First-principles data

Q: What does LDA give for TlLiZn3O4 [Cm]?
A: The hole eff. mass (directional harmonic avg.) is 0.821 m_0.

Q: What does revTPSS give for Ba3MgC4N8 [R-3m]?
A: The hole eff. mass (directional harmonic avg.) is 1.117 m_0.